Computed values

DFT-r2SCAN run on V2NiGa (space group F-43m) finished: shear modulus = 63 GPa, E = 165 GPa
r2SCAN+rVV10 run on SrCaLaBiO6 (space group Pc) finished: shear modulus = 58 GPa, E = 150 GPa
r2SCAN+rVV10 run on celestine (strontium sulfate) (space group Pnma) finished: shear modulus = 25 GPa, E = 68 GPa; vs experiment: shear modulus = 21.4 GPa (celestite, isotropic polycrystalline average)
DFT-r2SCAN run on Sr3Al2O6 (tristrontium aluminate) (space group Cm) finished: shear modulus = 27 GPa, E = 71 GPa